Computed values

| Formula | Space group | System | Method | Remark | Electron affinity [eV] | experimental value |
|---|---|---|---|---|---|---|
| gallium germanium telluride (GaGeTe) | R-3m | two-dimensional (2D) nanosheet, 1 layer | r2SCAN+D3(BJ) | - | 4.03 | - |
| PbSnO<sub>2</sub> | Imma | two-dimensional (2D) nanosheet, 1 layer | SCAN | - | 1.98 | - |
| ordered Si<sub>0.5</sub>Ge<sub>0.5</sub> | Iba2 | (100) slab, 6.8 Å film, hydrogen-capped | revPBE | - | 3.60 | - |
| orthorhombic MgSiN2 | Pna21 | (010) surface, 16.2 Å film | HSE06@PBE | - | 2.13 | - |
| MoSSe | P-3m1 | sheet, 2 layers | vdW-DF-cx | - | 3.76 | - |
| IrSbTe | Pca2<sub>1</sub> | (100) slab, 6.4 Å film | PBE | - | 4.36 | - |
| MgCdSSe | P3m1 | (11-20) slab, 4.2 Å film | BLYP | - | 3.08 | - |
| Ge₃SSeTe | P3m1 | (11-20) surface, 4.0 Å film | LDA | - | 4.07 | - |
| beta-gallium mononitride | - | (110) slab, 15.9 Å film | PBE | - | 3.98 | GaN (P63mc): electron affinity = 4.1 eV |
| PtPdSe<sub>2</sub>S<sub>2</sub> | Pc | two-dimensional (2D) nanosheet, 1 layer | rev-vdW-DF2 | doubtful | 4.52 | - |
| Hf2ZrSeS5 | - | neutral Se-on-S antisite (site 2 of 3) in a sheet, 36-atom cell | PBEsol | - | 5.24 | - |
| InGaAlP<sub>3</sub> | P3m1 | (11-20) slab, 5.9 Å film | LDA | - | 5.17 | - |